Calculated properties

ZrTiS4 (Imma) by DFT-HSE06 => volume 21.7 Å³ per atom
orthorhombic Sc-Pd-Zn-Au compound Sc<sub>2</sub>Pd<sub>2</sub>ZnAu (No. 38) by PET-MAD-S 1.6 (machine-learned potential) => volume 17.1 Å³ per atom